Computed values

r²SCAN molecular dynamics predicts that a recoiling N atom in Si3N4 (β-Si3N4 structure, off the threefold axes, bonded to 3 Si, 182-atom cell at 0 K, kicked along [-0.5 1 -0.5 -0.02], 62° from pointing at a bonded neighbour, on a line that passes 0.0 Å from the N atom 4.8 Å ahead) has a largest single-atom E_kin excluding the struck atom, following a recoil of 29.7 eV of 8.7 eV.